{"formula": "HfZr3Co8", "sg": "R3m", "xc": "r²SCAN", "nearest-neighbour Co–Co distance [angstrom]": 2.44, "shortest Zr–Co bond length [angstrom]": 2.86, "shortest Hf–Co bond length [angstrom]": 2.87}
{"formula": "Sc2Ni2Si", "sg": "Immm", "xc": "r²SCAN", "shortest Ni–Si bond length [angstrom]": 2.34, "shortest Sc–Ni bond length [angstrom]": 2.70}
{"formula": "Hf4GeSb7", "sg": "Pm", "xc": "r²SCAN", "shortest Ge–Sb bond length [angstrom]": 2.78, "shortest Hf–Ge bond length [angstrom]": 2.82, "nearest-neighbour Sb–Sb distance [angstrom]": 2.91, "shortest Hf–Sb bond length [angstrom]": 2.93}
{"formula": "SrZnPF", "sg": "P4/nmm", "xc": "r²SCAN", "shortest Sr–F bond length [angstrom]": 2.46, "shortest Zn–P bond length [angstrom]": 2.48}
{"formula": "RbK2PaS4", "sg": "P2/m", "xc": "r²SCAN+rVV10", "shortest Pa–S bond length [angstrom]": 2.54, "shortest K–S bond length [angstrom]": 3.06, "shortest Rb–S bond length [angstrom]": 3.18}
{"formula": "K2NaMnO4", "sg": "Fddd", "xc": "r²SCAN+U", "shortest Mn–O bond length [angstrom]": 1.69, "shortest Na–O bond length [angstrom]": 2.33, "shortest K–O bond length [angstrom]": 2.62}
{"formula": "Ta2CoSi2", "sg": "C2/m", "xc": "r²SCAN", "shortest Co–Si bond length [angstrom]": 2.20, "shortest Ta–Si bond length [angstrom]": 2.58}
{"formula": "BiMnO2Cl", "sg": "P2_1/m", "xc": "r²SCAN+U+rVV10", "shortest Mn–O bond length [angstrom]": 2.11, "shortest Bi–O bond length [angstrom]": 2.12, "shortest Mn–Cl bond length [angstrom]": 2.46}
{"formula": "SrRhGeH", "sg": "P4/nmm", "xc": "r²SCAN", "shortest Rh–Ge bond length [angstrom]": 2.44, "shortest Sr–H bond length [angstrom]": 2.46}
{"formula": "Sr5NbN5", "sg": "Pbcm", "xc": "r²SCAN", "shortest Nb–N bond length [angstrom]": 1.94, "shortest Sr–N bond length [angstrom]": 2.51}
{"formula": "Zr2Cr4Si3C3", "sg": "C2/c", "xc": "r²SCAN", "shortest Cr–C bond length [angstrom]": 1.98, "shortest Zr–C bond length [angstrom]": 2.27, "shortest Cr–Si bond length [angstrom]": 2.55}
{"formula": "Cs2TeF6", "sg": "P6_3mc", "xc": "r²SCAN", "shortest Te–F bond length [angstrom]": 1.98, "shortest Cs–F bond length [angstrom]": 3.01}
{"formula": "SrMgPt2Zn2", "sg": "P-3m1", "xc": "r²SCAN", "shortest Pt–Zn bond length [angstrom]": 2.53, "shortest Mg–Zn bond length [angstrom]": 2.84, "shortest Sr–Pt bond length [angstrom]": 3.36}
{"formula": "La2IrZn2", "sg": "C2/m", "xc": "r²SCAN", "nearest-neighbour Zn–Zn distance [angstrom]": 2.53, "shortest Ir–Zn bond length [angstrom]": 2.59, "shortest La–Ir bond length [angstrom]": 2.92}
{"formula": "GdYB8", "sg": "Cmmm", "xc": "r²SCAN", "nearest-neighbour B–B distance [angstrom]": 1.64, "shortest Y–B bond length [angstrom]": 2.73, "shortest Gd–B bond length [angstrom]": 2.74}
{"formula": "CsLiPuO3", "sg": "P2_1/m", "xc": "r²SCAN+U", "shortest Li–O bond length [angstrom]": 1.91, "shortest Pu–O bond length [angstrom]": 2.12, "shortest Cs–O bond length [angstrom]": 3.16}